Calculated properties

With DFT-LDA, we obtain for CsPCl₆ [No. 216] a cell volume per atom of 26.3 Å³ per atom.